Simulation summary

When NaBi2FeO6 (space group R3) is calculated with r2SCAN+U+rVV10, the shear modulus is 49 GPa and the modulus of elasticity is 128 GPa.
We ran DFT-PBEsol on Hf6TiN8 (space group Fm-3m) and found that its shear modulus is 184 GPa and its modulus of elasticity is 447 GPa.
When Sc5SiTe5 (space group C2/m) is calculated with r2SCAN+rVV10, the shear modulus is 40 GPa and the modulus of elasticity is 99 GPa.
When Nb2TeBr3 (space group P-1) is calculated with r2SCAN+D4, the shear modulus is 17 GPa and the modulus of elasticity is 43 GPa.